Calculated properties

With r2SCAN+rVV10, we obtain for OH on clean C54-TiSi2(001) (undissociated, 0.64 molecules/nm²) (remark: the thin slab distorts; the surface is metastable, as it has a lower form) a minimum O-Ti distance between adsorbate O and surface Ti of 1.82 Å and a largest Δd(O-H) on adsorption of -0.015 Å.